At the LAK level, W3Te5S (space group No. 8) (remark: doubtful: it includes the strain energy of another functional's geometry) shows an excess enthalpy over a mechanical mixture of R3m WS2 and R3m WTe2 of 16.16 meV atom⁻¹.